DFT results

* Zr7P4 in C2/m, No. 12, r2SCAN structure, axes b < c < a: LAK + Boltzmann transport with a constant relaxation time (remark: the same calculation in r2SCAN missed its lab check on Hall coefficients for a constant mean free path; the mean Hall coefficient's sign depends on the scattering that is assumed; so anisotropic that a polycrystal's value can lie far from the mean) ordinary weak-field Hall coefficient at 295 K (negative if electron-like) (averaged over directions) 4.42 ×10⁻¹⁰ m³/C
* Chevrel LiMo6S8, r2SCAN structure: HSE06 + Boltzmann transport with a constant mean free path (remark: the same calculation in r2SCAN missed its lab check) ordinary weak-field Hall coefficient at 295 K (negative if electron-like) (field along a) 0.661 ×10⁻¹⁰ m³/C, ordinary weak-field Hall coefficient at 295 K (negative if electron-like) (field along c) 1.19 ×10⁻¹⁰ m³/C, ordinary weak-field Hall coefficient at 295 K (negative if electron-like) (averaged over directions) 0.835 ×10⁻¹⁰ m³/C
* Pd5HgP in P4/mmm, r2SCAN structure: r2SCAN+SOC + Boltzmann transport with a constant relaxation time (remark: the same calculation in r2SCAN missed its lab check on Hall coefficients for a constant mean free path; the mean Hall coefficient's sign depends on the scattering that is assumed) ordinary weak-field Hall coefficient at 295 K (negative if electron-like) (field along a) 0.331 ×10⁻¹⁰ m³/C, ordinary weak-field Hall coefficient at 295 K (negative if electron-like) (field along c) -1.83 ×10⁻¹⁰ m³/C, ordinary weak-field Hall coefficient at 295 K (negative if electron-like) (averaged over directions) -0.389 ×10⁻¹⁰ m³/C
* hcp Cd in P63/mmc, r2SCAN structure: HSE06 + Boltzmann transport with a constant mean free path (remark: the same calculation in r2SCAN missed its lab check; the mean Hall coefficient's sign depends on the scattering that is assumed) ordinary weak-field Hall coefficient at 295 K (negative if electron-like) (field along a) -0.024 ×10⁻¹⁰ m³/C, ordinary weak-field Hall coefficient at 295 K (negative if electron-like) (field along c) 4.61 ×10⁻¹⁰ m³/C, ordinary weak-field Hall coefficient at 295 K (negative if electron-like) (averaged over directions) 1.52 ×10⁻¹⁰ m³/C